Simulation summary

We ran optPBE-vdW on a neutral Au monovacancy in Sr2IrAuIn4 (space group Amm2, #38) (32-atom simulation cell) and found that its density of states within about 0.4 eV of the Fermi energy is 0.513 states/eV per atom.

When the (100) surface plane of BaZn2AsSb (space group P4/nmm, #129) (t_film = 7.3 Å) is calculated with r2SCAN, the E_surf is 0.5 J/m².

We ran optB86b-vdW on the (110) surface of Cd2SSe (space group I41/amd) (7.8 Å film) and found that its ionization energy is 5.3 eV.

We ran LDA on Al substituting for Zn (site 1 of 2) in Cd2Zn3O5 (space group Imm2) (1 in 9) (remark: doubtful: it includes the strain energy of another functional's geometry) and found that its energy of substitution is -3.4 eV.